Formula  Symmetry  Method  Result
Cu4TlS3  P4/mmm, tetragonal  DFT-r2SCAN  phonon-limited resistivity at 300 K along the best direction 70.44 μΩ cm
Be3Pt4  P4/mmm, tetragonal  phonons alone in r2SCAN, at 300 K  mean free path of electrons at 300 K in r2SCAN 30.2 nm
ZrSiSb  Pnma, orthorhombic  DFT-r2SCAN  net moment 0.00 μB per atom
RbCsSeO4  C2/m, monoclinic  DFT-r2SCAN  net moment 0.00 μB per atom
niobium oxide dichloride  C2, monoclinic  r2SCAN+rVV10  lowest optical vibration 101 cm⁻¹; highest vibration at Γ, with the longitudinal shift 883 cm⁻¹
YNi2Si2  I4/mmm  DFT-r2SCAN  energy of formation -0.73 eV per atom
PbBiO2Br  P4/mmm  DFT-r2SCAN  volume 20.7 Å³ per atom
SnGaYb  P63/mmc, hexagonal  BEEF-vdW  energy of formation -0.46 eV per atom
Bi5Ba6Sb4  Immm, orthorhombic  r2SCAN+rVV10  computed band gap 0.00 eV
Zn2BePt4  P4/mmm, tetragonal  DFT-PBEsol  phonon-limited resistivity at 300 K along the best direction 4.64 μΩ cm; ratio of the highest to the lowest resistivity by direction 1.20; phonon-limited resistivity at 77 K by Ziman's formula 0.92 μΩ cm; rise of the phonon-limited resistivity with temperature at 300 K 0.36 % per K; Drude lifetime of the electrons at 300 K 24.1 fs; plasma energy in PBEsol 6.43 eV
NiSrSi3  I4mm, tetragonal  DFT-PBEsol  phonon-limited resistivity at 300 K along the best direction 14.91 μΩ cm; ratio of the highest to the lowest resistivity by direction 1.97; phonon-limited resistivity at 77 K by Ziman's formula 1.83 μΩ cm; rise of the phonon-limited resistivity with temperature at 300 K 0.40 % per K; Drude lifetime of the electrons at 300 K 11.6 fs; plasma energy in PBEsol 4.86 eV
AlInSiO4  P63, hexagonal  DFT-HSE06  computed least direct gap 4.60 eV; density 3.64 g/cm³; energy above competing phases 73 meV/atom